ordered MgSn0.5Si0.5N2 (110) surface in I-42m
functional: r2SCAN
remark: may be polar
surface energy: 2.30 J/m²

BaSrHfSnO6 in F-43m
functional: HSE06
formation energy: -2.86 eV per atom

GaCrO3 in P21/m
functional: r²SCAN+U+rVV10
bulk modulus: 152 GPa

HfSe2S in P21/m
functional: r2SCAN
net magnetic moment: 0.00 μB per atom

Y3Zn7Ga4 in C2/m
functional: MS2
formation energy: -0.48 eV per atom

Lu15AlO16Se8 in Cm
functional: r²SCANh
net magnetic moment: 0.00 μB per atom

ScRuP (210) surface in Pnma
functional: RPBE
adsorption energy of N by RPBE: -0.41 eV

Mg2ZnO3 in P-3m1
functional: evGW0
theoretical band gap: 6.27 eV